DFT results

Q: What does SCAN give for the rhombohedral ordered Hg0.5Cd0.5Se0.5Te0.5 (11-20) surface [R3m] (t_film = 6.8 Å)?
A: The electron affinity (EA) is 4.3 eV.